Computed values

Calculations on In4AsPBi2 (space group I-4, no. 82) ((001) biaxial strain, ε = -0.75%) with r2SCAN yield a strain energy of 0.721 meV per atom and a half-trace of the in-plane stress tensor (compression negative) of -0.481 GPa.
With SevenNet-l3i5 (machine-learned potential), we obtain for Ga4AlP2As3 (space group R3m, no. 160) ((0001) biaxial strain, ε = -3%) a strain energy of 19.22 meV per atom and a half-trace of the in-plane stress tensor (compression negative) of -4.785 GPa.
With LDA, we obtain for InGa3PSb2As (space group Pmm2, no. 25) (-3% uniaxial deformation along [001], cell otherwise fixed) a strain energy of 6.875 meV per atom and a uniaxial tensile stress (negative in compression) of -2.855 GPa.
Calculations on CdZn2HgSeTe3 (space group Cm) (-1% biaxial strain in the (001) plane) with Stillinger-Weber (force field) yield a strain energy of 1.242 meV per atom and a half-trace of the in-plane stress tensor (compression negative) of -0.672 GPa.